| compound | symmetry | system | theory | result |
|---|---|---|---|---|
| molybdenum phosphide (MoP) | P63/mmc, no. 194 | (10-10)-oriented surface, 5.5 Å thin film | PBE | electronic density of states near the Fermi level (within about 0.2 eV) 0.688 states/eV per atom |
| PbInNb6 | Pm-3, no. 200 | - | r²SCAN | electronic density of states near the Fermi level (within about 0.4 eV) 1.187 states/eV per atom; highest zone-center phonon frequency of the computed cell 195.2 cm-1; ΔE_mix vs. Pm-3n Nb3Pb and Pm-3n Nb3In 2.323 meV/atom |